Computed values

According to time-dependent r2SCAN, MoTc2C2 (P63/mmc, hexagonal) has a main EELS peak energy (TDDFT) of 28.4 eV.